FeMnGe (P-62m, hexagonal) by AM05 → electronic density of states near the Fermi level (within about 0.4 eV) 0.830 states/eV per atom, spin polarization near the Fermi level -15.19 %, largest local spin magnetic moment μ_spin 2.910 μ_B
Ga2InBAs4 (R3m, rhombohedral) by DFT-HSE06 → electronic density of states near the Fermi level (within about 0.4 eV) 0.026 states/eV per atom
PtRhY (Imma, orthorhombic) by HISS → electronic density of states near the Fermi level (within about 0.4 eV) 0.591 states/eV per atom
HfTi2N4 (Cmcm) by DFT-HSE06 → electronic density of states near the Fermi level (within about 0.4 eV) 0.030 states/eV per atom